TiSi2 (No. 70), Ru_Si / RPBE on r2SCAN geometries (remark: not checked against measurements) / dissolution energy of Ru with elemental bulk Ru and Si as reference states: 1.22 eV
amorphous SiO2 of low density, one H2 molecule, at one cell's lowest site, centred 3.11 Å from the nearest atom of the undisturbed glass, closest contact H to O 2.77 Å / rev-vdW-DF2 on r2SCAN+rVV10 geometries (remark: not checked against measurements; the glass is a bond-switching model) / energy of solution from the gas phase (negative if energetically favourable): -0.14 eV
an extra Ni atom in hydrogenated amorphous silicon nitride (SiN:H) with 20% H, charge 0, mean over cells' lowest sites / HSE06 on r2SCAN geometries (remark: not checked against measurements; the glass is a bond-switching model; the glass settled further in some cells) / incorporation energy relative to an isolated Ni atom: -2.28 eV
NbC (Fm-3m), Cu on Nb's site / PBEsol on r2SCAN geometries (remark: not checked against measurements; the ideal crystal is unstable in this method) / dissolution energy of Cu with elemental bulk Cu and Nb as reference states: 4.65 eV
Ta4N3 (I4/mmm), interstitial Cu, an ordered alloy / r2SCAN meta-GGA (remark: not checked against measurements) / Cu defect formation energy (reference: elemental bulk Cu): 3.44 eV
Cu atom dissolved interstitially in amorphous GeSe2, defect charge -1, E_F at mid-gap, mean over cells (lowest-energy site in each) / DD-PBE0 on r2SCAN geometries (remark: not checked against measurements; a learned potential made the glass; the guest binds to a flaw of the glass in some cells) / incorporation energy relative to an isolated Cu atom: -3.27 eV
CuAl2 (I4/mcm), Ru on Cu's site, rich limits set by the pure elements or spontaneous vacancies, ignoring other compounds / optB86b-vdW on r2SCAN geometries (remark: not checked against measurements) / E_sol(Ru), Cu-rich, μ_Ru = E_bulk(Ru): -0.79 eV / E_sol(Ru), Al-rich, μ_Ru = E_bulk(Ru): -1.27 eV
amorphous SiCN:H dielectric whose H atomic fraction is 39% (represented by Si36N22C28H54), one Cl2 molecule, most stable site in a single supercell, center 2.85 Å from the nearest unperturbed host atom, shortest guest–host distance d(Cl–H) = 2.44 Å / PBE0-D3(BJ) on r2SCAN+rVV10 geometries (remark: not checked against measurements; the glass is a bond-switching model; for the intact gas, which may also react with the glass) / energy of solution from the gas phase (negative if energetically favourable): -0.45 eV
Ti2N (No. 136), Ge_N, Δμ_i ≤ 0 and vacancy E_f ≥ 0 as the only bounds on the rich limits, no limits from other compounds / optB86b-vdW on r2SCAN geometries (remark: not checked against measurements) / E_sol(Ge), Ti-rich, μ_Ge = E_bulk(Ge): 1.75 eV / E_sol(Ge), N-rich, μ_Ge = E_bulk(Ge): 6.11 eV
Mo atom dissolved interstitially in amorphous Ti42Si8N50, inserted into the largest voids, then relaxed, average over sites / r2SCAN meta-GGA (remark: not checked against measurements; a learned potential made the glass) / solution energy with respect to elemental bulk Mo: 0.85 eV
Ti5Si3 (No. 193), Ni_Si, Δμ_i ≤ 0 and vacancy E_f ≥ 0 as the only bounds on the rich limits, no limits from other compounds / PBEsol on r2SCAN geometries (remark: not checked against measurements; a lower electronic state may exist) / E_sol(Ni), Ti-rich, μ_Ni = E_bulk(Ni): -0.43 eV / E_sol(Ni), Si-rich, μ_Ni = E_bulk(Ni): 1.81 eV
H-free amorphous silicon oxycarbide with 9 at.% C (Si42C10O64 model), one Xe atom, most stable site in a single supercell, center 3.45 Å from the nearest unperturbed host atom, shortest guest–host distance d(Xe–O) = 3.46 Å / r2SCAN+rVV10 (remark: not checked against measurements; the glass is a bond-switching model) / energy of solution from the gas phase (negative if energetically favourable): -0.42 eV / solution-energy zero-point correction ΔE_ZPE: 0.01 eV
AlNi (No. 221), O_i, energetically most favorable site, O supplied by H2O precursor, H2 given off / r2SCAN+rVV10 on rescaled r2SCAN geometries (remark: not checked against measurements) / dissolution energy neglecting zero-point vibrations: 1.86 eV / dissolution energy with r2SCAN zero-point correction: 1.64 eV
B-doped silica glass with B/Si = 4/15 (simulated as Si30B8O72), one Ar atom, most stable site in a single supercell, center 3.3 Å from the nearest unperturbed host atom, shortest guest–host distance d(Ar–B) = 3.33 Å / rev-vdW-DF2 on r2SCAN+rVV10 geometries (remark: not checked against measurements; the glass is a bond-switching model) / energy of solution from the gas phase (negative if energetically favourable): -0.25 eV
7 at.% F-doped silica glass (SiOF) modeled as Si36F8O68, one Kr atom, most stable site in a single supercell, center 3.35 Å from the nearest unperturbed host atom, shortest guest–host distance d(Kr–F) = 3.39 Å / PBE0-D3(BJ) on r2SCAN+rVV10 geometries (remark: not checked against measurements; the glass is a bond-switching model) / energy of solution from the gas phase (negative if energetically favourable): -0.30 eV
interstitial Sn atom in amorphous hydrogenated silicon nitride, a-SiN:H, containing 20 at.% H, defect charge +4, E_F at mid-gap, mean over cells (lowest-energy site in each) / PBEsol on r2SCAN geometries (remark: not checked against measurements; the glass is a bond-switching model; the guest binds to a flaw of the glass in some cells) / solution energy with respect to elemental bulk Sn: 7.17 eV / incorporation energy relative to an isolated Sn atom: 3.60 eV